First-principles data

[ωB97M-V//ωB97X-D3(BJ)] gaseous MnF, name: manganese monofluoride: Mn 4s share of the extra electron's orbital in the relaxed anion = 82 %, Mn 3d share of the extra electron's orbital in the relaxed anion = 6 %, share of the extra electron's orbital in the relaxed anion that lies outside the free atoms' occupied shells = 10 %, root-mean-square radius of the extra electron's orbital in the relaxed anion = 2.3 Å